DFT results

At the SevenNet-l3i5 (machine-learned potential) level, Fe$_{3}$Pt$_{8}$ (No. 12) shows a lowest Γ-point phonon frequency excluding acoustic modes (imaginary reported as negative) of 32.68 cm^-1. According to PBEsol+D3, SrCd2As2 (P-3m1) has a lowest Γ-point phonon frequency excluding acoustic modes (imaginary reported as negative) of 59.76 cm^-1. According to SevenNet-0 (machine-learned potential), Pb$_{3}$Ge$_{2}$O$_{7}$ (No. 167) has a lowest Γ-point phonon frequency excluding acoustic modes (imaginary reported as negative) of 16.00 cm^-1. According to PET-MAD-S 1.6 (machine-learned potential), HfTiSn$_{4}$Al$_{6}$ (No. 121) has a lowest Γ-point phonon frequency excluding acoustic modes (imaginary reported as negative) of 84.43 cm^-1. According to r2SCAN+D3(BJ), CH$_{3}$N$_{3}$O$_{2}$S (No. 2) (at p = 1.5 GPa) has a lowest Γ-point phonon frequency excluding acoustic modes (imaginary reported as negative) of 53.82 cm^-1. At the PBEsol level, Nb$_{2}$MnPd$_{9}$ (No. 123) shows a lowest Γ-point phonon frequency excluding acoustic modes (imaginary reported as negative) of 79.63 cm^-1. According to SevenNet-l3i5 (machine-learned potential), Ca$_{2}$Zr$_{3}$O$_{8}$ (No. 12) has a lowest Γ-point phonon frequency excluding acoustic modes (imaginary reported as negative) of 99.48 cm^-1. At the rVV10 level, C₄H₁₂AuN₂O₆ (C2/c) (on the lattice of C4H12CuN2O6) shows a lowest Γ-point phonon frequency excluding acoustic modes (imaginary reported as negative) of 40.72 cm^-1.